Calculated properties

When an O atom (bonded to 1 In, 1 Ga and 1 Zn; 3.98 Å from the defect) at an O vacancy holding one H (charge -1; as H on metal; the missing O was bonded to 1 Ga and 2 Zn; nearest metals Ga at 1.5 Å, Zn at 1.7 Å, Zn at 1.8 Å, Zn at 2.7 Å and Ga at 3.3 Å) in amorphous In-Ga-Zn oxide (In:Ga:Zn = 1:3:6) is calculated with DFT-r2SCAN (remark: not checked against measurements; a learned potential made the glass; metals trap two of the electrons, and in HSE06 such forms are almost never as stable as charge +1; without the cell's charged background, about 0.2 eV higher per unit of positive charge; with the core hole its sign may differ), the initial-state O 1s binding-energy shift (relative to its element's mean in the defect-free film) is -0.41 eV and the initial-state O 1s binding-energy shift (relative to the same atom without the defect) is -0.07 eV.
When the reaction WF6 → WF5* + F* at a full inhibitor layer of (dimethylamino)trimethylsilane (bound by SiMe3(NMe2) + H* → SiC3H9* + C2H7N; 2.8 per nm²) on non-crystalline SiO2 with 4.1 surface OH groups per square nanometer (simulation cell cross-section 1.45 nm²) is calculated with optB88-vdW//r2SCAN+rVV10 (remark: not checked against measurements; from a constrained structure, not a true saddle; includes a rearrangement of the surface; one patch of a glass that a learned potential made; the slab has a lower form), the transition-state energy (relative to the separated reactants) is 0.63 eV, the activation barrier (from the adsorbed state) is 1.06 eV and the shift of the transition-state energy by the inhibitor (inhibited less uninhibited surface, each at its best site) is 0.24 eV.
When F at the Ir/α-Al2O3 coincidence phase boundary, (111) plane of Ir against the Al-terminated (0001) plane of α-Al2O3 (substitution at the most compressed Ir site, coverage one solute per 0.77 nm², 3 and 1 surface cells matched, relative rotation 30°, Al2O3 strained -1.1% and -1.1%) is calculated with DFT-r2SCAN (remark: not checked against measurements; an idealized interface, with no sites tried inside the Al2O3; the cell's two interfaces act on each other across the thin layer), the segregation energy from a substitutional site in bulk Ir (negative if bound) is -0.68 eV.
We ran LC-ωPBE-D3(BJ)/SMD//B3LYP-D4 on the aqueous oxidation of the Si-H bond of Si(SiH3)(CH3)(OH)-H (a cluster model of silicon with carbon) by peracetic acid (with 3 extra water molecules treated explicitly, 1 mol L⁻¹ etchant, oxidation via a multistep mechanism) (remark: this method missed its lab check) and found that its Gibbs energy of the reactant complex relative to the separated reactants (25 °C) is 18.4 kJ/mol, its Gibbs energy of the first transition state relative to the separated reactants (Si-O forms, 25 °C) is 102.2 kJ/mol, its Gibbs energy of the intermediate relative to the separated reactants (adduct, 25 °C) is 83.5 kJ/mol, its Gibbs energy of the second transition state relative to the separated reactants (H-O forms, Si-H breaks and O-O breaks, 25 °C) is 138.9 kJ/mol and its Gibbs energy of the product complex relative to the separated reactants (25 °C) is -438.7 kJ/mol.
When the Al vacancy in the terminating Al layer of P6/mmm Zr4Al3(0001) (unreconstructed surface, lowest-energy termination) is calculated with RPBE (remark: the same calculation in r2SCAN missed its lab check on pure metals' adatoms), the migration barrier is 1.04 eV and the activation energy of diffusion, formation plus migration (stoichiometric crystal at 300 °C) is 2.17 eV.
We ran B2GP-PLYP-D3(BJ)//ωB97X-D3(BJ) on the gas-phase dissociative ionization e⁻ + SiF4(thf) → SiF4 + THF⁺ + 2 e⁻ (thf: tetrahydrofuran) (remark: not checked against measurements) and found that its thermochemical threshold energy at 0 K is 9.55 eV.
We ran DD-PBE0 on HSE06 geometries on F on C's site next to interstitial O in 4H-SiC in P63mc (4H polytype, charge 0, spin 1/2, on the quasi-cubic site of C, about Cs symmetry, nucleus: Si with 4 C at 1.88 to 1.92 Å, 2.85 Å from the atom with the most spin, mean of 2 alike) (remark: probably depends on the cell's size) and found that its net spin on the atom (in its Voronoi cell) is 0.046 electrons.
When the band of the bend of OH bonded to two Al (mixed with the rock of CH3 bonded to Si; the 3rd highest in wavenumber of 3 such; 2 modes per cell) at the reacting site after the step O-H* + SiMe3Cl → O-SiMe3* + HCl on α-Al2O3(0001) (hydroxylated, bridging OH: 15.3 nm⁻²) (supercell cross-section 1.4 nm²) is calculated with rev-vdW-DF2 (remark: such values missed their lab check in r2SCAN+rVV10; the product may have lower forms), the harmonic wavenumber (intensity-weighted mean) is 782 cm-1.
We ran HISS on interstitial O in amorphous InGaZnO4 (cooled at 270 K/ps) (at a site where it rests at charge 0 as a peroxide ion, with O bonded to Zn at 2.02 Å, Ga at 2.06 Å, and O bonded to Ga at 1.98 Å, Zn at 2.03 Å, Fermi level at the conduction band minimum, against ½O2) (remark: a learned potential made the glass; not checked against measurements, and a related check on crystals missed; a single hole may be bound too weakly; one site in one model; includes a lasting rearrangement of the glass) and found that its formation energy (charge -1) is -0.98 eV.
We ran DD-RSH-CAM on Ta on Al's site in Al7BN8 in Cm (an ordered alloy, on the 4b site with 4 N neighbours at a mean 1.90 Å) and found that its emission width at 300 K (hole capture at charge +1) is 0.79 eV.
We ran TASK on r2SCAN geometries on heavily beryllium-doped GaN (P63mc, 2.78% of the gallium replaced, 1.2×10²¹ dopant atoms/cm³) (periodically repeated neutral dopants, lattice constants fixed at the undoped r2SCAN values, no SOC) (remark: not checked against measurements) and found that its Fermi level below the valence band edge is 0.154 eV and its Fermi level below the conduction band edge is 3.150 eV.
We ran HSE06 on r2SCAN geometries on a Zn atom (bonded to 4 O at 1.90 to 1.98 Å) in amorphous In-Ga-Zn oxide (In:Ga:Zn = 1:4:1) (defect-free, quenched sample 2) (remark: such values missed their lab check; a learned potential made the glass) and found that its quadrupole coupling C_Q of ⁶⁷Zn is 14.7 MHz.
When a single Al adatom at an A step (with a square microfacet) of Ru(0001) is calculated with DFT-PBEsol (remark: the same calculation in r2SCAN+rVV10 missed its lab check on metal adatoms), the adsorption energy at the step's foot, from the free atom (negative if bound) is -5.625 eV.
We ran DFT (LDA) on SrTiO3 perovskite with 1 Sr on Ti sites and 1 oxygen vacancy per 8 f.u. (most favorable arrangement found, cell and ions relaxed, space group P1, referred to pseudo-cubic axes a ≤ b ≤ c) (remark: not checked against measurements; omits the quantum motion that keeps real SrTiO3 non-polar; includes local shifts around the defects) and found that its mean polar displacement of Ti along a is 0.125 Å, its mean polar displacement of Ti along b is 0.076 Å and its mean polar displacement of Ti along c is 0.069 Å.
When an O atom (bonded to 1 Ga and 3 Zn at 1.83 to 2.32 Å) in amorphous gallium-zinc oxide (5:1 Ga:Zn) (pristine, quenched model 1) is calculated with LAK on r2SCAN geometries (remark: such values missed their lab check; a learned potential made the glass; the sign means little, as η is near 1), the quadrupole coupling C_Q of ¹⁷O is 3.51 MHz.
We ran PBE0-D3(BJ)/SMD//B3LYP-D4 on the aqueous cleavage of the Si-F bond of Si(OSiH3)3-F (a cluster model of fluorinated SiO2) by water (helped by NH4⁺) (associative pathway, 3 additional explicit waters, etchant concentration 1 mol/L) (remark: this method missed its lab check; the change with temperature is unreliable) and found that its log10 of the Eyring rate per bond in s⁻¹ (80 °C, 1 mol/L of etchant) is -1.4.
When Si on Ge's site next to Sn on Ge's site in diamond-cubic Ge in Fd-3m (at the measured lattice, charge 0, atom: Sn with 1 Si at 2.55 Å and 3 Ge at 2.58 Å, part of the defect) is calculated with PBEsol ΔSCF on r2SCAN geometries (remark: such values missed their lab check, which had only other elements; one k-point can split like atoms by about 0.3 eV), the core-level Sn 3d binding-energy shift (relative to Sn on Ge's site at charge 0) is 0.00 eV.
When the reaction AlH3(N(CH3)3)* → AlH2(N(CH3)3)* + H* on Al-terminated θ-CuAl2(001) precovered with 1.1 acac per nm² (1.83 nm² cell, acac: acetylacetonate) is calculated with rev-vdW-DF2 (remark: this method missed its lab check on clean surfaces' barriers; the clean surface's cell may differ in width), the energy of the transition state less that on the clean surface, both relative to the gas is 0.01 eV.
We ran DFT-r2SCAN on a P atom occupying an O lattice site (P_{O}) in monoclinic hafnium dioxide (charge -1, on the O site with 3 Hf at 2.04 to 2.14 Å, atom: O with 3 Hf at 2.07 to 2.16 Å and 1 O at 2.67 Å, 2.7 Å from the defect) and found that its Bader charge of O (ground state) is -1.30 e and its change in the Bader charge of O (from the perfect crystal) is -0.01 e.
We ran PBE0-D3(BJ) on the gas-phase reaction Fe(CO)4(OH2) → Fe(CO)4 + H2O (remark: this method missed its lab check; a ground state's spin is unsure) and found that its bond dissociation enthalpy at 298 K is 31.3 kJ/mol and its reaction entropy at 298 K and 1 bar is 154 J/(mol K).
When the reaction cyclo[CCCH(O)CHCH]* → CHCHCCCHO* on Mo(321) is calculated with rev-vdW-DF2, the C-C distance in the transition state (breaking bond) is 1.98 Å, the magnitude of the transition state's imaginary frequency (rigid slab) is 303 cm-1, the net Bader charge on the adsorbate in the transition state is -2.18 e and the zero-point correction to the forward barrier is -0.05 eV.
We ran ωB97X-D3(BJ) on gaseous Ge(vinyl)3⁻ (singlet, anion of: trivinylgermanium) and found that its Hirshfeld charge on the Ge atom is -0.06 e, its least positive Hirshfeld charge on one vinyl ligand is -0.33 e and its most positive Hirshfeld charge on one vinyl ligand is -0.29 e.
We ran harmonic transition-state theory on r2SCAN+rVV10//rev-vdW-DF2 on CH2* + CH* formation from CH2CH* on the (10-11) plane of ε-TaN with a terminating N layer (remark: the same calculation in rev-vdW-DF2 missed its lab check on barriers) and found that its log10 of the forward rate constant in s⁻¹ (200 °C) is 0.2, its log10 of the forward rate constant in s⁻¹ (300 °C) is 2.6, its log10 of the forward rate constant in s⁻¹ (400 °C) is 4.2 and its log10 of the backward rate constant in s⁻¹ (300 °C, per site at unit coverages) is -3.6.
When amorphous W50Si20N30 with one added Ir atom (optimized from starting points in the largest free-volume pockets, avg. over sites) is calculated with RPBE on r2SCAN geometries (remark: the same calculation in r2SCAN missed its lab check; a learned potential made the glass; single hops understate the barrier to diffusion), the barrier of the easiest single hop is 1.30 eV and the solution energy at the easiest hop's saddle (against bulk Ir) is 1.67 eV.